Crystal & Space group & Method & Calculated widest band gap in the vicinity of the Fermi level [eV] & Calculated HOMO-LUMO gap [eV] \\
\hline
Bi2WO6 & P42/mnm & HISS & 2.802 & 2.802 \\